Computed values

Within DFT-HSE06, a (311)-oriented surface of cubic Cr (Im-3m) (t_film = 5.5 Å) is found to have a near-Fermi-level density of states (DOS, window half-width ≈ 0.2 eV) of 0.597 states/eV per atom.
Within rev-vdW-DF2, the (110) surface of Pd2AgSn (Fm-3m) (9.0 Å film) is found to have a near-Fermi-level density of states (DOS, window half-width ≈ 0.2 eV) of 0.452 states/eV per atom.